DFT results

| Compound | System | Functional | Remark | Minimum segregation energy over all sites, relative to a substitutional site in bulk MoSi2 (negative if bound) [eV] |
|---|---|---|---|---|
| As occupying Si sites at the coincidence-lattice interface of tetragonal MoSi2(110) against N-terminated TaN(0001) (WC structure) | areal solute density 1/0.71 nm⁻², commensurate 4:9 surface cells, θ = 0.1°, ε(TaN) = 2.8%, 2.5% | RPBE | not checked against measurements; an idealized interface, with no sites tried inside the TaN | -0.77 |